Computed values

crystal	symmetry	theory	bulk modulus [GPa]
monoclinic Sc$_4$Y$_3$LaO$_{12}$	Pm	r²SCAN	175
BaInO3	Pm-3m	r²SCAN	118
orthorhombic V$_3$Mn$_2$O$_8$	Pca2$_1$	r2SCAN+U+rVV10	143
orthorhombic InAsO$_3$	Pnma	r²SCAN	124